Computed values

At the LC-ωPBE-D3(BJ)/SMD//B3LYP-D4 level, HBr attack on a Ti(OH)3-OTi(OH)3 cluster representing TiO2 with Ti–O bond rupture in aqueous medium (3 extra explicit H2O, [preassociated etchant] = 1 M, via initial coordination of the entering group to the metal) (remark: this method missed its lab check; the change with temperature is unreliable; the metal has fewer neighbors than in many solids, so may react far more easily than its film; the metal may hold too few waters; ωB97M-V's barriers on metals are below measured ones; forms with a further bridge, which can be much lower, were left out) shows a log10 of the Eyring rate per bond in s⁻¹ (80 °C, 1 mol/L of preassociated etchant) of 5.3.

According to LC-ωPBE-D3(BJ)/SMD//B3LYP-D4, GeH(GeH3)2-H oxidation at the Ge-H bond (Ge cluster model, oxidant: H2O2, solvent: water) (no further explicit waters, etchant at 1 mol/L, one-step oxidation) (remark: this method missed its lab check; the change with temperature is unreliable; a closed shell was kept, though an open one is lower; B3LYP-D4 and ωB97M-V disagree, so the saddle may be misplaced; ωB97M-V's barriers for Ge and SiGe are far above those from measured etch rates) has a log10 of the Eyring rate per bond in s⁻¹ (80 °C, 1 mol/L of etchant) of -15.7.